Computed values

When the point defect As$_{Se}$ in BaB$_2$Se$_6$ (space group Cmce) (16g site at (0.21, 0.19, 0.59)) is calculated with r2SCAN with HSE06 band edges, the (+/0) CTL above the VBM is 0.74 eV, the (+/0) CTL below the CBM is 1.97 eV, the (0/-) CTL above the VBM is 1.16 eV and the (0/-) CTL below the CBM is 1.56 eV. We ran DFT-HSE06 on the point defect O$_{F}$ in SnPO$_3$F (space group P2$_1$/c) and found that its (+/-) CTL above the VBM is 1.06 eV and its (+/-) CTL below the CBM is 3.39 eV. When a spinel Fe$_2$ZnO$_4$(110) slab (terminated by a half-occupied layer of O, with a half-occupied layer of Fe, a half-occupied layer of O and ZnFeO$_2$ beneath, from the bulk band edges) is calculated with r2SCAN+U, the E$_{vac}$ − E$_{VBM}$ is 6.53 eV. When a TiSrO$_3$(101) slab (space group Imma) (Sr$_2$O$_2$-terminated, with O beneath and, on the other side, O-terminated, with Ti$_2$O$_2$ beneath) is calculated with DFT-r2SCAN, the mean E$_{surf}$ is 1.25 J/m2, the position of filled surface states above the valence band edge is 1.04 eV, the offset of the empty surface band minimum below the bulk CBM is 0.19 eV and the average isotropic surface stress (positive = tensile) is 1.7 N/m. We ran DFT-r2SCAN on a PdMg$_2$Sr(001) slab (space group Cmcm) (Mg-terminated, with SrPd beneath) and found that its WF is 3.27 eV. We ran DFT-r2SCAN on an ordered BeSe$_{0.5}$S$_{0.5}$(103) slab (space group I$\bar{4}$2d) (terminated by a half-occupied layer of Be, with Se beneath, from the bulk band edges) and found that its E$_{vac}$ − E$_{VBM}$ is 6.46 eV. When a ZnSrO$_2$(101) slab (space group Pnma) (Zn-terminated, with Sr and O beneath, from the bulk band edges) is calculated with DFT-HSE06, the EA is 1.24 eV. When the Na$_{Zn}$–In$_{Zn}$ complex in ZnO is calculated with DFT-r2SCAN (remark: a level of Na_Zn may be missing), the pairing energy (In$_{Zn}^{+}$ + Na$_{Zn}^{-}$ ⇌ (In$_{Zn}$-Na$_{Zn}$)$^{0}$, > 0 is attractive) is 0.48 eV.